BeCdSeTe [I2$_1$2$_1$2$_1$] by DFT (PBEsol) (remark: without LO-TO splitting) -> highest-frequency Γ mode without LO–TO splitting 479 cm^-1